Calculated properties

When CoH$_{6}$La (#166) (-1% biaxial strain in the (0001) plane) is calculated with PET-OMat-S (machine-learned potential), the E(ε) − E(0) is 0.873 meV atom⁻¹ and the mean in-plane stress (negative in compression) is -1.661 GPa.